DFT results

Crystal & Symmetry & Case & Method & Remark & Result \\
\hline
amorphous gallium zinc oxide with an atomic Ga:Zn ratio of 1:5 & - & Zn atom (bonded to 5 O; 3.54 Å from the defect) at interstitial H (charge +1; as a hydroxyl; nearest metals Zn at 2.4 Å, Zn at 2.5 Å, Zn at 2.5 Å, Zn at 2.6 Å and Zn at 2.8 Å) & DFT (r2SCAN) & such values missed their lab check; a learned potential made the glass; includes a lasting rearrangement of the glass; the sign means little, as η is near 1 & quadrupole coupling C_Q of ⁶⁷Zn 14.5 MHz; field-gradient asymmetry η 0.99 \\
amorphous Ga-Zn oxide (Ga:Zn = 1:2) & - & O atom (bonded to 4 Zn; 3.66 Å from the defect) at an O vacancy holding one H (charge -1; as H on metal; the missing O was bonded to 1 Ga and 3 Zn; nearest metals Ga at 1.7 Å, Zn at 1.9 Å, Zn at 2.1 Å, Zn at 2.3 Å and Ga at 3.5 Å) & HSE06 on r2SCAN geometries & such values missed their lab check; a learned potential made the glass; metals trap two of the electrons, and in HSE06 such forms are almost never as stable as charge +1 & quadrupole coupling C_Q of ¹⁷O 1.73 MHz \\
titanium silicocarbide & P6$_{3}$/mmc & interstitial Rh (Rh$_{\mathrm{i}}$) diffusion & DFT (r2SCAN) & not checked against measurements & migration barrier (within the (001) plane) 0.40 eV; upper bound on the migration barrier (in all three dimensions) 8.52 eV; solution energy at the highest saddle (against bulk Rh) 0.35 eV \\
antiferrodistortive strontium titanium oxide & - & vanadium at the Ti position, charge -1, spin 1, about C1 symmetry, nucleus: V with 6 O at 1.96 to 2.03 Å, part of the defect and with the most spin & PBEsol on HSE06 geometries & not checked against measurements; some of the distortion may be the host's own & quadrupole coupling eQVzz/h of ⁵¹V 4.84 MHz \\
monoclinic ZrO$_{2}$(010) sandwiched between TiN(001) electrodes with an excess of 5.5 O atoms/nm² & - & O atom (bonded to 2 Zr at 1.98 to 2.39 Å and 1 Ti at 1.99 Å; 2.7 Å from the defect's centre; 2.1 Å into the monoclinic ZrO2(010) from the electrode's outer plane) at Cl on N's site (in the electrode's outer plane) in a stack & LAK ΔSCF on r2SCAN geometries & atoms' shifts narrowly missed their lab check; one small model of the interface; the oxide's binding energies are probably too high & core-level O 1s binding energy (from the Fermi level, calibrated to one measured line) 529.75 eV \\
SiH$_{3}$-GeH$_{3}$ + NH$_{4}$⁺/F⁻ (aqueous Si–Ge cleavage, SiGe cluster model) & - & extra explicit H2O: 3, etchant: 1 mol/L, preassociated, mechanism: associative & ωB97M-V/C-PCM//B3LYP-D4 & this method missed its lab check; ωB97M-V's barriers for Ge and SiGe are far above those from measured etch rates & Gibbs energy barrier at 25 °C (largest rise from the reactants or any minimum reached first) 66.7 kJ/mol; log10 of the Eyring rate per bond in s⁻¹ (25 °C, 1 mol/L of preassociated etchant) 1.1 \\
diamond cubic Si & Fd-3m & Te on Si's site next to interstitial O, net spin 0 μB at charge +2 and 1 μB at charge +1 & DD-r2SCAN & from an extrapolated curve; such barriers missed their lab check, and real ones can be far lower & classical capture barrier from the configuration-coordinate curves (electron capture at charge +2) 1.51 eV \\
RuCl2(CO)3 adsorbed on Ru(0001) precovered with 7.9 O per nm² & - & 1.02 nm² cell & r2SCAN+rVV10//rev-vdW-DF2 & the same calculation in rev-vdW-DF2 missed its lab check on clean surfaces & adsorption energy (negative if bound) -3.39 eV \\
an O vacancy near the interface of Al2O3/SiO2 on Si(001) & - & 0.9 Å into the amorphous SiO2 from interface 4, the lower (001) face of Si against SiO2, at a site bonded to 2 Si & hybrid DFT (HSE06) & one site in one model; one charge is only metastable; includes a wider rearrangement of the stack; not converged with the cell's size; this method missed its lab check & transition level above valence band of Si (+1/0) -1.90 eV; transition level below conduction band of Si (+1/0) 3.02 eV; transition level above valence band of amorphous Al2O3 (+1/0) 1.27 eV; transition level below conduction band of amorphous Al2O3 (+1/0) 4.17 eV; transition level above valence band of amorphous SiO2 (+1/0) 1.76 eV; transition level below conduction band of amorphous SiO2 (+1/0) 5.71 eV \\
InGaZnO$_{4}$ (amorphous, surface OH: 6.9 nm⁻²) & - & band of the Ga-O stretch of OH bonded to two Ga (mixed with the In-O stretch of OH bonded to Ga and In; the lower in wavenumber of 2 such; one mode per cell) at the reacting site after the step O-GaMe2* + H2O → O-GaMe(OH)* + CH4 (earlier: GaMe3 binds at O-H and loses Me as CH4), 1.2 nm² surface cell & rev-vdW-DF2 & one small patch, and a learned potential made the glass; the product may have lower forms & mean length of the stretching bonds 2.017 Å \\
zinc(II) oxide & - & complex of Ga at the Zn position and N at the O position, charge 0, Cs symmetry, atom: the defect's N, with 1 Ga and 3 Zn as neighbours & DFT (r2SCAN) & - & single-atom (Einstein) wavenumber (stiffest axis, with all other atoms held) 691 cm-1; single-atom (Einstein) wavenumber (middle axis, with all other atoms held) 570 cm-1; single-atom (Einstein) wavenumber (softest axis, with all other atoms held) 556 cm-1 \\
pristine Ir(111) & - & band of the bend of IrH bonded to 9 Ir (mixed with the rock of GeH3 bonded to Ir; the higher in wavenumber of 2 such; one mode per cell) at the reacting site after the step GeH4 → GeH3* + H*, 1.0 nm² surface cell & rev-vdW-DF2 & such values missed their lab check in r2SCAN+rVV10; the product may have lower forms & harmonic wavenumber 426 cm-1 \\
amorphous In-Ga-Zn oxide (In:Ga:Zn = 1:1:4) & - & Zn atom (bonded to 5 O; to 4 O without the defect; 2.51 Å from the defect) at interstitial H (charge +1; as a hydroxyl; nearest metals Zn at 2.4 Å, Zn at 2.5 Å, Zn at 2.5 Å, Zn at 2.7 Å and In at 3.2 Å) & DFT (r2SCAN) & not checked against measurements; a learned potential made the glass; without the cell's charged background, about 0.2 eV higher per unit of positive charge; with the core hole its sign may differ & initial-state Zn 1s binding-energy shift (relative to its element's mean in the defect-free film) 0.11 eV; initial-state Zn 1s binding-energy shift (relative to the same atom without the defect) 0.07 eV \\
amorphous Al$_{2}$O$_{3}$ with 7.2×10¹⁴ F atoms/cm² & - & ligand transfer F* + Zn(CH3)2 → CH3* + ZnF(CH3), which hands CH3 to a top Al atom (originally bonded to 2 O and 2 F), 1.11 nm² supercell & HSE06-D3(BJ)//r2SCAN+rVV10 & not checked against measurements; one patch of a glass that a learned potential made; the surface is metastable, as it has a lower form & adsorption energy before reaction (negative if bound) -0.63 eV; reaction energy (from the separated reactants to the separated products) 0.67 eV; reaction energy (from the separated reactants to the adsorbed products, before desorption) -1.05 eV; desorption energy of the gaseous product 1.73 eV \\
a free-standing (001) film of 3 cation layers cut from α-PbO2-type (Pbcn) SnO2 & - & indexed on a 4.7 × 5.7 × 5.2 Å cell, bare & PBEsol in Quantum ESPRESSO on r2SCAN+rVV10 geometries & not checked against measurements & surface energy (mean of both faces) 1.56 J/m2 \\
H interstitial close to the Si(110)/SiO$_{2}$ interface & - & site in a-SiO$_{2}$ at 4.4 Å from interface no. 1, bound to 1 O in the +1 state and to 1 Si in the -1 state & HISS & one site in one model; shallow levels aren't counted; its rebonding leaves an atom further out short of a bond; its depth differs with its charge & stable charge with the Fermi level at the VBM of Si 1 e; stable charge with the Fermi level at the CBM of Si -1 e \\